Calculated properties

crystal	space group	functional	volume [Å3/atom]
Ti2WO7	P21/c	r2SCAN+rVV10	10.9
ScTaCo4Al2	P4/mmm	r²SCAN	13.2